{"compound": "W3Si2", "space_group": "P4/mbm", "system": "-2% biaxial strain in the (001) plane", "method": "DFT (r2SCAN)", "strain component in the direction normal to (001) [%]": 2.609}
{"compound": "TiNiZn5", "space_group": "P4/mmm, no. 123", "system": "+0.8% biaxial strain in the (001) plane", "method": "DFT (r2SCAN)", "strain component in the direction normal to (001) [%]": -1.229}
{"compound": "NbAlMo6", "space_group": "P4/mmm", "system": "+3% biaxial strain in the (001) plane", "method": "DFT (r2SCAN)", "strain component in the direction normal to (001) [%]": -2.796}
{"compound": "MnFe3Co3Pt", "space_group": "P4mm, no. 99", "system": "-2% biaxial strain in the (001) plane", "method": "DFT (PBEsol)", "remark": "not the ground state", "strain component in the direction normal to (001) [%]": 2.255}